LuYB4 in P6/mmm, No. 191 by DFT-r2SCAN -> rms Fermi velocity 6.81 10⁵ m/s
La2C2I in C2/c, No. 15 by DFT-r2SCAN -> rms Fermi velocity 4.11 10⁵ m/s, plasma frequency anisotropy ωp,mid/ωp,min 3.7